When an O atom (bonded to 2 Ga and 1 Zn at 1.81 to 1.98 Å) in amorphous InGaZnO$_{4}$ with a low mass density of 4.75 g cm⁻³ (quenched structure 5, no defects) is calculated with LAK on r2SCAN geometries (remark: such values missed their lab check; a learned potential made the glass), the ¹⁷O quadrupolar coupling constant C_Q is 4.92 MHz.

We ran hybrid DFT (HSE06) on an N-Si2 dangling bond near the polar GaN/Si$_{3}$N$_{4}$ interfaces (3.3 Å into the amorphous Si3N4 from interface 2, the N face, (000-1), of GaN against Si3N4, total charge 0, reaction: N• + H2 → N-H + H) (remark: one path at one site in one model; the released atom ends up bonded, not free; not checked against measurements) and found that its energy change from the isolated neutral dangling bond and gaseous H$_{2}$ to the initial state is 0.38 eV and its reaction energy for infinitely separated reactants and products is 0.11 eV.

When the reaction Mo(CH2CHCH2)Cp(CO)2* → Mo(CH2CHCH2)Cp(CO)* + CO* on Mo(110) precovered with 2.9 CH2CHCH2 per nm² (1.75 nm² surface supercell) is calculated with r2SCAN+rVV10//rev-vdW-DF2 (remark: the same calculation in rev-vdW-DF2 missed its lab check on clean surfaces' barriers; the layer rearranges into a higher form than its reference, and a lower one may exist; an adsorbed state may be short-lived; the search may have missed a lower arrangement of the layer; only an estimate, as no saddle converged), the activation energy from the adsorbed reactant is 0.47 eV.

When MoCl5 adsorbed on a full inhibitor layer of trimethoxy(phenyl)silane (bound by SiPh(OMe)3 + H* → SiC8H11O2* + CH4O; 2.1 per nm²), less one molecule per cell, on a-SiO$_{2}$ with an OH site density of 4.1 sites/nm² (1.45 nm² surface unit cell, gas-phase pressure of 10 Pa) is calculated with transition-state theory on optB88-vdW//r2SCAN+rVV10 (remark: not checked against measurements; one patch of a glass that a learned potential made; the reference layer relaxed to a lower form; the slab has a lower form; with estimated vibrations), the log₁₀ of the equilibrium fractional surface coverage of the undissociated molecule at 400 °C, reactions excluded is -3.6.

When zinc blende AlN co-doped with 25% Ca and 25% Zr on the cation sites (fully relaxed, single Al$_{24}$Ca$_{12}$Zr$_{12}$N$_{48}$ SQS) is calculated with r2SCAN+rVV10, the V per cation is 26.43 Å3.

When a vacancy on the P sublattice (VP) in zinc-blende GaP (No. 216) (charge 0, spin 1/2, about Cs symmetry, nucleus: P with 4 Ga at 2.35 to 2.37 Å, 2.36 Å from the atom with the most spin, mean of 2 alike) is calculated with hybrid DFT (HSE06) (remark: this charge is never the stable one; the isotropic part lacks core polarization), the weakest principal phosphorus-31 hyperfine coupling is 47.3 MHz, the intermediate-magnitude principal value of the ³¹P hyperfine tensor is 48.9 MHz and the ³¹P principal hyperfine coupling constant (largest in magnitude) is 83.5 MHz.

We ran ωB97X-D3(BJ) on the gas-phase formation of RhH(CH$_{2}$CHCH$_{2}$)$_{2}$ and Si(CH$_{2}$CHCH$_{2}$)(CH$_{3}$)$_{3}$ from Rh(CH$_{2}$CHCH$_{2}$)$_{3}$ and SiH(CH$_{3}$)$_{3}$ via ligand exchange and found that its entropy of the singlet transition state relative to the separated reactants at 298 K and 1 bar is -187.5 J/(mol K) and its ΔZPVE from the separated reactants to the singlet TS is 5.8 kJ/mol.

When the reaction OH(surface) + 1/2 F2(g) → F(surface) + 1/2 O2(g) + 1/2 H2(g) on rearranged OH-bearing amorphous Al$_{2}$O$_{3}$ slab with 0.9 F atoms per nm² in place of OH (surface unit cell of 1.11 nm²) is calculated with r2SCAN+rVV10 (remark: not checked against measurements; one patch of a glass that a learned potential made), the mean ΔE$_{rxn}$ from zero up to this coverage is -0.91 eV.

We ran HSE06-D3(BJ)//r2SCAN+rVV10 on the etch step (*N)2(*NH)Si(NH2) + HF(g) → (*N)2SiF(NH2)···*NH2 (HF adding across the Si-N back bond (to *NH), with a neighbouring group of the surface as the proton's relay) on amorphous Si3N4 with 4.3 NH2 and 4.3 NH per nm² (at the Si that starts bonded to N at 1.71, N at 1.71, N at 1.81 and N at 1.85 Å, 1.16 nm² cell) (remark: not checked against measurements; one patch of a glass that a learned potential made; one site of one small amorphous model; the surface is metastable, as it has a lower form) and found that its ΔE$_{ads}$ prior to reaction (< 0 when bound) is -0.85 eV.

When a Zn atom (bonded to 4 O at 1.99 to 2.04 Å) in a-In–Ga–Zn–O with cation ratio In:Ga:Zn = 1:1:2 (quenched structure 3, no defects) is calculated with DFT (r2SCAN) (remark: such values missed their lab check; a learned potential made the glass), the QCC C_Q for Zn-67 is 24.4 MHz and the quadrupolar asymmetry is 0.13.

When the gas-phase abstraction NbCl5 + SiCl3 → NbCl4 + SiCl4 is calculated with ωB97X-D3(BJ), the ΔS$_{r}$(T = 298 K, P = 1 bar) is -3.0 J/(mol K) and the ΣZPE(products) − ΣZPE(reactants) is 1.3 kJ/mol.

When cleavage through a sheet of interstitial He in the (111) plane of Si (Fd-3m) (1.95 He per nm² or 1 per 4 primitive cells of the plane, neutral cell, cut between atomic planes 2.36 Å apart) is calculated with DFT (r2SCAN), the cohesive stress at a rigid separation of 0.25 Å is 16.2 GPa, the cohesive stress at a rigid separation of 0.45 Å is 20.5 GPa, the cohesive stress at a rigid separation of 0.61 Å is 21.3 GPa, the cohesive stress at a rigid separation of 0.65 Å is 21.2 GPa, the cohesive stress at a rigid separation of 0.9 Å is 19.8 GPa and the cohesive stress at a rigid separation of 1.4 Å is 12.4 GPa.

We ran HSE06 ΔSCF on r2SCAN+rVV10 geometries on an N atom (in C8H25HfN4; bonded to H, 2 C and Hf; donating 2 H bonds to O) of reacted Hf(NMe2)4 (turned into C8H25HfN4 (with H from the slab, on O)) on 4H-SiC(0001), with one OH on each top Si atom (coverage 1.02 per nm²) (remark: its lab check passed, but had no case like this; an idealized termination; other products may be lower) and found that its binding energy E$_{b}$ of the nitrogen 1s level with respect to the vacuum level of the surface without adsorbates (calibrated to one measured line) is 405.08 eV.

When an In atom (bonded to 4 O; to 5 O without the defect; 2.61 Å from the defect) at an O vacancy holding one H (charge +1; as H on metal; the missing O was bonded to 3 In and 1 Zn; nearest metals Zn at 2.1 Å, In at 2.1 Å, In at 2.6 Å, In at 3.1 Å and In at 3.2 Å) in a-In-Zn-O (cation ratio In:Zn = 1:2) is calculated with LAK on r2SCAN geometries (remark: such values missed their lab check, which had only other elements; a learned potential made the glass), the ¹¹⁵In quadrupolar coupling constant C_Q is 300 MHz.

We ran rev-vdW-DF2 on the surface reaction AlH(CH$_{3}$)$_{2}$(ads) → Al(CH$_{3}$)$_{2}$(ads) + H(ads) on Al/Ni-terminated NiAl(110) initially covered with CO at 8.5 per nm² (0.94 nm² surface supercell) (remark: this method puts whole depositions too far uphill; the products may have a lower form, or attract) and found that its reaction energy with each species adsorbed separately is -0.21 eV.

When Mo at an interstitial site ($\mathrm{Mo_{i}}$) in monoclinic HfO$_{2}$ (No. 14) (spin state with total moment 1 μB for defect charge +3 and 2 μB for defect charge +2, metastable form of the defect at charge +2) is calculated with DD-r2SCAN (remark: a lower electronic state was found; such values missed their lab check), the classical (Franck-Condon) emission energy for radiative electron capture at charge +3 is 1.58 eV and the Franck-Condon photoionization energy for electron release from charge +2 is 4.48 eV.